Calculated properties

Calculations on SiFCH3* dissociation into CH3* and SiF* on the Co/Si-terminated CoSi2(110) surface with rev-vdW-DF2 (remark: this method missed its lab check) yield an activation barrier from the adsorbed reactant of 0.92 eV. With r2SCAN+rVV10//rev-vdW-DF2, we obtain for the reaction Al(N(CH3)2)I2* → Al(N(CH3)2)I* + I* on Al/Cu-terminated θ-CuAl2(101) (remark: the same calculation in rev-vdW-DF2 missed its lab check) an activation barrier from the adsorbed reactant of 0.01 eV and an energy of the transition state relative to the gas-phase reactant of -2.57 eV.